An ultrathin sheet of GaTe was studied in DFT (PBE), where its electron band mass equals 0.28 m₀.

Within DFT (r2SCAN), HfZrTi2S8 [P3m1] (remark: doubtful: the gap is so narrow that the bands may be inverted) is found to have a directional harmonic mean hole mass ⟨1/mh*⟩⁻¹ of 0.538 m₀.

Within DFT (PBE), RuFe2Ni [P4/mmm] (at 20 GPa) is found to have a lattice parameter along the a axis of 2.944 angstrom, a cell length c of 5.143 angstrom, a density of 10.11 g/cm^3, a mean nearest-neighbour (NN) spacing of 2.408 angstrom, a d_min(Ni–first shell) of 2.395 angstrom and a largest Ni–ligand distance in the first coordination shell of 2.944 angstrom.

Ag2PdAl [F-43m] was studied in revPBE, where its electronic density of states near the Fermi level (within about 0.2 eV) equals 0.335 states/eV per atom and its Fermi-surface average of vF equals 11.15 10⁵ m/s.

Within r2SCAN+rVV10, ordered Sn0.5Si0.5C [P-6m2] (at the lattice parameters of GeSiC2) is found to have a stiffness matrix element C11 of 607.7 GPa, a stiffness matrix element C12 of 450.6 GPa, a stiffness matrix element C13 of 32.29 GPa, a stiffness matrix element C33 of 37.65 GPa and a stiffness matrix element C44 of -19.07 GPa.

Within MS2, KLi2CuO2 [I4mm] (remark: doubtful: it includes the strain energy of another functional's geometry) is found to have an enthalpy of formation of -1.26 eV per atom.

Within PBEsol+D3, a sheet of SnTe2 is found to have a theoretical energy band gap of 0.00 eV.

Zr2Pt3S2Se8 [P-3m1] (+3.6% uniaxial strain along [11-20]) was studied in GFN1-xTB (tight binding) (remark: doubtful: it relaxed to a cell whose proportions differ from the given one's by over 8%), where its electronic density of states near the Fermi level (within about 0.4 eV) equals 0.613 states/eV per atom, its strain energy equals 4.042 meV atom⁻¹ and its stress along the uniaxial loading direction (positive for tension) equals 2.114 GPa.

LaYN2 [R-3m] was studied in DFT (PBE), where its density equals 6.380 g/cm^3 and its mean nearest-neighbour (NN) spacing equals 2.529 angstrom.

ordered PdGe0.5Si0.5 [Pmc2_1] ([001]–[010] shear strain: +2.25%) was studied in DFT (PBEsol), where its electronic density of states near the Fermi level (within about 0.2 eV) equals 0.256 states/eV per atom.

Measurements on InSe (phase not stated) find an electron mass of 0.143 m_e. ε-InSe [P-6m2] was studied in PBE+D3(BJ) (remark: doubtful: the gap is so narrow that the bands may be inverted), where its electron band mass equals 0.06 m₀.

Cd3MnAs2I2 [P3m1] (ferromagnetic (10-10) sheets with alternating magnetization) was studied in DFT (PBEsol), where its density equals 5.188 g/cm^3 and its mean nearest-neighbour (NN) spacing equals 2.602 angstrom.

Mn2Hg2S3Se [R3m] was studied in DFT (PBE) (remark: not the ground state; doubtful), where its electronic density of states near the Fermi level (within about 0.2 eV) equals 0.043 states/eV per atom and its DOS spin polarization near EF equals 39.17 %.

Ga4Al4As7Sb [Pm] was studied in DFT (PBEsol), where its theoretical lowest direct bandgap equals 0.349 eV.

Within DFT (PBE), ordered Ge2.5Si0.5N4 [F-43m] is found to have a lattice parameter along the a axis of 8.225 angstrom, a density of 6.008 g/cm^3, a mean nearest-neighbour (NN) spacing of 1.899 angstrom, a d_min(N–first shell) of 1.828 angstrom and a largest N–ligand distance in the first coordination shell of 2.030 angstrom.

CoAg2Cu [P2/m] was studied in DFT (r2SCAN), where its magnetization M equals 0.48 Bohr magnetons per atom.